Calculated properties

With r2SCAN, we obtain for the barium aluminum sulfide BaAl$_{4}$S$_{7}$ (C2/c) (remark: doubtful) a hole effective mass m$_{h}$* harmonically averaged over directions of 1.065 m0. Calculations on SNAS (Sr$_{3}$Al$_{3}$Si$_{2}$NbO$_{14}$) with HSE06 (remark: doubtful) yield a hole effective mass m$_{h}$* harmonically averaged over directions of 2.677 m0. With r2SCAN+D3(BJ), we obtain for beta-V$_{2}$O$_{5}$ ((001) plane strained biaxially by +2%, remaining dimensions unchanged) a hole effective mass m$_{h}$* harmonically averaged over directions of 2.273 m0, an E$_{strain}$ of 7.382 meV atom⁻¹ and a mean in-plane normal stress in the tension-positive convention of 5.531 GPa. Calculations on Cd$_{6}$S$_{2}$SeTe$_{3}$ (Cm) (+2% (001) biaxial strain) with PBEsol yield a hole effective mass m$_{h}$* harmonically averaged over directions of 0.128 m0, an E$_{strain}$ of 3.835 meV atom⁻¹ and a mean in-plane normal stress in the tension-positive convention of 1.041 GPa. Calculations on Na$_{2}$HgSiS$_{3}$Se (Cm) with BEEF-vdW (remark: doubtful) yield a hole effective mass m$_{h}$* harmonically averaged over directions of 1.369 m0. Calculations on O1-NiO2 (P-3m1) (+1.12% shear strain between [11-20] and [1-100]) with HSE06+D3 (remark: doubtful) yield a hole effective mass m$_{h}$* harmonically averaged over directions of 1.883 m0. Calculations on B6NP5 (Pmm2) (-3% biaxial strain in the (001) plane) with LDA yield a hole effective mass m$_{h}$* harmonically averaged over directions of 0.345 m0. Calculations on ordered K$_{0.25}$Rb$_{0.75}$LiTe (I4mm) (-1.5% (001) biaxial strain) with HSE06 (remark: doubtful) yield a hole effective mass m$_{h}$* harmonically averaged over directions of 0.758 m0. With PBEsol, we obtain for ordered RbTe$_{0.5}$Se$_{0.5}$S$_{2}$ (P1) (-2.4% uniaxial deformation along [001]) (remark: doubtful) a hole effective mass m$_{h}$* harmonically averaged over directions of 1.200 m0. With r2SCAN+D3(BJ), we obtain for the tungsten molybdenum selenide W$_{2}$MoSe$_{6}$ (P$\bar{6}$m2) ((0001) plane strained biaxially by +1.5%, remaining dimensions unchanged) a hole effective mass m$_{h}$* harmonically averaged over directions of 0.847 m0, an E$_{strain}$ of 6.478 meV atom⁻¹ and a mean in-plane normal stress in the tension-positive convention of 3.299 GPa. Calculations on C$_{12}$H$_{10}$Cl$_{2}$CdN$_{2}$O$_{4}$ (P$\bar{1}$) with r2SCAN+D3(BJ) (remark: doubtful) yield a hole effective mass m$_{h}$* harmonically averaged over directions of 1.794 m0. With r2SCAN+rVV10, we obtain for C$_{10}$H$_{6}$B$_{2}$F$_{4}$N$_{4}$ (C2/m) (remark: doubtful) a hole effective mass m$_{h}$* harmonically averaged over directions of 2.236 m0. Calculations on BeHg3S4 (P-43m) (+2.4% biaxial strain in the (001) plane, other dimensions held) with r2SCAN (remark: doubtful) yield a hole effective mass m$_{h}$* harmonically averaged over directions of 0.922 m0. With PBEsol, we obtain for Ag2ZnSiS2Te2 (Cm) (remark: doubtful) a hole effective mass m$_{h}$* harmonically averaged over directions of 0.466 m0. Calculations on ordered CdAl$_{1.5}$Ga$_{0.5}$Te$_{4}$ (C2) with PBEsol yield a hole effective mass m$_{h}$* harmonically averaged over directions of 0.268 m0. Calculations on C$_{4}$Br$_{6}$ (C2/m) with r2SCAN yield a hole effective mass m$_{h}$* harmonically averaged over directions of 1.778 m0.